Computed values

[r2SCAN with hybrid band edges] a-Si0.7P0.3O2.15/4H-SiC insulator-semiconductor interface (remark: a learned potential made the glass; this method failed a lab check: barrier for electrons): electron barrier height = 3.394 eV
[r2SCAN+rVV10] Ti3AlC(100)/cubic GeTe(100) junction (remark: this method failed a lab check: work of separation): ideal work of separation = 1.99 J/m2